First-principles data

Compound & Symmetry & Case & Functional & Remark & Formation energy [eV] \\
\hline
TaNbN2 & P-6m2 & neutral Nb-on-Ta antisite, 36-atom cell, from the pure elements & SevenNet-0 (machine-learned potential) & - & 0.0 \\
NbO5Ta & Pmm2, no. 25 & neutral oxygen interstitial, 28-atom cell, from the pure elements & SevenNet-l3i5 (machine-learned potential) & - & 3.4 \\
BaCdFP & P4/nmm, no. 129 & neutral vacancy on the cadmium sublattice, 32-atom cell, from the pure elements & DFT-PBEsol & doubtful & 1.9 \\
Te & C2 & neutral Te vacancy (site 2 of 2), under -2% of biaxial strain in the (11-20) plane, 24-atom cell, from the pure elements & PBE+D3 & doubtful: it includes the strain energy of another functional's geometry & 0.7 \\
cubic Mg2Sn & - & neutral tin-on-magnesium antisite defect, 24-atom cell, Sn-rich & DFT-PBE & doubtful & 0.6 \\
zinc-blende AlP & - & neutral vacancy on the aluminum sublattice, 54-atom cell, P-rich & DFT (LDA) & doubtful: it includes the strain energy of another functional's geometry & 3.9 \\
ordered Hf0.5Ti0.5Si & Pmc2_1, no. 26 & neutral hydrogen interstitial, 32-atom cell, from the pure elements & PET-OMat-S (machine-learned potential) & - & 0.2 \\
MoS3SeW & P3m1, no. 156 & neutral vacancy on the sulfur sublattice (site 3 of 6), 36-atom cell, from the pure elements & PBE+D3(BJ) & - & 3.6 \\
Fe12Pt3Pd & I4/mmm & neutral Pt vacancy (site 2 of 2), 32-atom cell, from the pure elements & DFT-r2SCAN & doubtful: it includes the strain energy of another functional's geometry & 2.6 \\
pyrargyrite Ag3S3Sb & R3c, no. 161 & neutral vacancy on the antimony sublattice, 28-atom cell, from the pure elements & DFT-PBEsol & - & 2.6 \\
ClNa3O & Pm-3m, no. 221 & neutral vacancy on the oxygen sublattice, 40-atom cell, from the pure elements & DFT (LDA) & - & 5.3 \\
ordered GaP0.5As0.5 & C2, no. 5 & neutral vacancy on the gallium sublattice (next to 2 As and 2 P), 36-atom cell, from the pure elements & DFT-PBE & - & 3.5 \\
LiAg & P3m1 & neutral Ag vacancy (site 2 of 2), 36-atom cell, Ag-rich & BLYP & doubtful: it includes the strain energy of another functional's geometry & 0.6 \\
ordered Ga1.5Al0.5O3 & Cm, no. 8 & neutral vacancy on the oxygen sublattice (site 6 of 6), 30-atom cell, from the pure elements & DFT-PBEsol & - & 5.6 \\
ordered AlP0.5As0.5 & P-4m2, no. 115 & neutral vacancy on the aluminum sublattice, 32-atom cell, from the pure elements & PBE+D3(BJ) & doubtful: it includes the strain energy of another functional's geometry & 4.7 \\
Sb3ScSe4Te2 & Cm, no. 8 & neutral vacancy on the antimony sublattice (site 2 of 3), 30-atom cell, from the pure elements & PBE+D3(BJ) & - & 2.0 \\